MoV2TaC4 (space group Pmm2) was studied in PET-OMAD-S (machine-learned potential) (remark: without LO-TO splitting), where its top zone-centre optical mode equals 698 cm⁻¹.